Computed values

[r²SCAN] gamma'-MoC (space group P63/mmc): net spin moment = 0.00 Bohr magnetons per atom
[r²SCAN] Na2SrAs2 (space group I4/mmm, #139): net spin moment = 0.00 Bohr magnetons per atom
[PBE] ErIrGe3 (space group I4mm, #107) (remark: 4f moments left out): net spin moment = 0.00 Bohr magnetons per atom
[r²SCAN] CaCrF6 (space group R-3, #148): net spin moment = 0.25 Bohr magnetons per atom
[r²SCAN+D4] CuAu3I4 (space group C2/m, #12): net spin moment = 0.00 Bohr magnetons per atom
[PBE] ThCoSbAs (space group P4/nmm): net spin moment = 0.00 Bohr magnetons per atom
[r²SCAN+U+rVV10] VO(OH) (space group Pnma): net spin moment = 0.50 Bohr magnetons per atom
[r²SCANh] KMgSb (space group P4/nmm, #129): net spin moment = 0.00 Bohr magnetons per atom
[r²SCAN] CaSiB3 (space group Cmmm, #65): net spin moment = 0.00 Bohr magnetons per atom
[r²SCAN] RhPdAl2 (space group P4/mmm, #123): net spin moment = 0.00 Bohr magnetons per atom
[optB86b-vdW] BiPt2Te3 (space group P3m1, #156): net spin moment = 0.00 Bohr magnetons per atom
[r²SCAN+rVV10] BaRhN (space group P63/mmc): net spin moment = 0.00 Bohr magnetons per atom